At the hybrid DFT (HSE06) level, the (11-20) surface of Mg2CdZnO4 (space group P3m1) (8.3 Å film) shows an ionisation energy of 6.3 eV.